crystal, space group, system, theory, electron affinity χ [eV]
LiBaGaP2, C2/m, "(100) surface, 16.2 Å film", HSE, 2.5
Mg3BN3, P4/mmm, "(110) surface, 4.4 Å film", r²SCAN, 2.9
Ca3CrN3, Cmcm, "(001) surface, 5.0 Å film", GGA-PBEsol, 2.9
Ge3Si, I-42d, "(110) surface, 11.9 Å film, hydrogen-capped", r2SCAN+D3(BJ), 3.3